First-principles data

orthorhombic TiIr [Cmmm], +1.5% biaxial strain in the (001) plane
functional: vdW-DF-C09
D(E) averaged from about 0.2 eV below to about 0.2 eV above EF: 0.787 states/eV per atom
average vF: 3.596 10⁵ m/s
total energy per atom referenced to zero strain: 9.260 meV per atom
average in-plane stress (tensile positive): 6.771 GPa

Rh5Al3 [Cmmm]
functional: MN12-SX
theoretical band gap: 0.00 eV

cubic Ca2LaFeO6 [Fm-3m]
functional: DFT (r2SCAN)
remark: not the ground state; doubtful: two programs disagree under PBEsol
softest optical mode frequency at q = 0 (negative if unstable): -225.4 1/cm

rhombohedral BeCd4S2Se3 [R3m]
functional: hybrid DFT (HSE06)
theoretical direct band gap: 1.682 eV

tetragonal lithium thiogallate [I-42d]
functional: DFT (r2SCAN)
softest optical mode frequency at q = 0 (negative if unstable): 122.3 1/cm
average ε∞: 4.569
mean long-wavelength refractive index: 2.138
ne − no: 0.063

rhombohedral lanthanum zinc titanate [R-3]
functional: MS-B86bl
formation energy from the elements: -2.89 eV/atom

SrS3 [Pc]
functional: r2SCAN+D3(BJ)-ATM
theoretical band gap: 1.50 eV

triclinic Sn5PbO8 [P-1]
functional: r2SCAN+rVV10
theoretical band gap: 1.52 eV

hafnon (hafnium silicate), -1% biaxial strain in the (110) plane
functional: hybrid DFT (HSE06)
theoretical band gap: 7.26 eV
experiment: unstrained HfSiO4 (amorphous): band gap 6.0 eV

BaSrLaTaO6 [Cm]
functional: DFT (r2SCAN)
average electron effective mass: 0.92 m₀

W2RuNi [Pmm2]
functional: PET-OMat-S (machine-learned potential)
formation energy from the elements: 0.06 eV/atom

tetragonal MoAlSb [I4mm]
functional: DFT (LDA)
volume: 16.5 A^3/atom

orthorhombic thorium oxyfluoride [Pmmn]
functional: DFT (PBEsol)
remark: without LO-TO splitting
highest-frequency Γ mode without LO–TO splitting: 546 1/cm

CaZnSi [Imma]
functional: DFT (LDA)
D(E) averaged from about 0.2 eV below to about 0.2 eV above EF: 0.342 states/eV per atom

DyIrSi3 [I4mm]
functional: DFT (r2SCAN)
net magnetic moment μ: 0.93 Bohr magnetons per atom

hexagonal RhCu3 [P-6m2]
functional: DFT (LDA)
theoretical band gap: 0.00 eV

orthorhombic MgZr3Pt2AuAl2 [Amm2]
functional: PET-OMat-S (machine-learned potential)
formation energy from the elements: -0.82 eV/atom

rhombohedral Mg2SeTe [R-3m], +0.5% uniaxial strain along [1-100]
functional: DFT (PBEsol)
total energy per atom referenced to zero strain: 0.153 meV per atom
longitudinal stress in uniaxial tension (+) or compression (−): 0.450 GPa

tetragonal Mn2AlSi [P4/mmm]
functional: optPBE-vdW
volume: 12.0 A^3/atom

SnSi3O8 [P3]
functional: MACE-MPA-0+D3(BJ) (machine-learned potential)
remark: doubtful: the cell and its end members may not have kept one structure
energy of mixing ΔE_mix (reference states: SiO2 and SnO2, both in space group P6322): 10.60 meV per atom

monoclinic LaAlSeS [Pm], +1.6% biaxial strain in the (001) plane
functional: HISS
softest optical mode frequency at q = 0 (negative if unstable): 122.9 1/cm

orthorhombic PbSi2CGe2 [Imm2]
functional: DFT (r2SCAN)
volume: 21.7 A^3/atom

monoclinic SrCdH2O2F2 [Pm]
functional: mTASK
theoretical direct band gap: 5.960 eV

hexagonal RbTlS2 [P-6m2]
functional: SCAN
theoretical direct band gap: 1.827 eV